compound	space group	case	functional	remark	result	experiment
AuH5Rb2	I4mm	biaxially strained by +3.6% in the (001) plane	HISS+SOC	-	lowest zone-centre optic mode frequency (negative when imaginary) 58.75 cm⁻¹	-
Ag2CuSn	C2/m	-	r2SCAN	-	calculated E_gap 0.0 eV	-
NO2TaZn	I4/mcm	-	PBEsol	-	enthalpy of formation -1.4 eV atom⁻¹	-
NbTa2	Fd-3m	-	SCAN	-	enthalpy of formation 0.1 eV atom⁻¹	-
YPdIn	P-62m	-	LDA	-	enthalpy of formation -0.9 eV atom⁻¹	-
Ba2IrZnO6	Fm-3m	+2% biaxial strain in the (001) plane, other dimensions held	PBEsol	not the ground state	calculated E_gap 0.0 eV	-
Na2TeSOF4	Cm	-	PBEsol	doubtful: two programs disagree under PBEsol	calculated E_gap 1.7 eV	-
SrCaS2	R-3m	-	r2SCAN	-	calculated E_gap 2.8 eV	-
BaAuCuGe2	I-4m2	-	SCAN+rVV10	-	volume per atom 21 Å³/atom	-
Ba2LaNbO6	R-3	lattice fixed to that of Ba2LaBiO6	PBEsol	-	lowest zone-centre optic mode frequency (negative when imaginary) 18.14 cm⁻¹; one-third of the trace of the high-frequency dielectric tensor 4.901; long-wavelength refractive index n∞ averaged over polarisation directions 2.214; ne − no -0.017	-
Ba2CaSe3	P-3m1	-	r2SCAN	-	C13 29.82 GPa; C33 70.71 GPa; C44 32.87 GPa; Poisson's ratio (Voigt–Reuss–Hill average) 0.252; polycrystalline P-wave velocity 4.049 km s⁻¹; S-wave velocity of the polycrystalline material 2.332 km s⁻¹	-
β-BeO	-	-	HSE06	-	calculated E_gap 9.2 eV	BeO (P63mc): band gap = 10.6 eV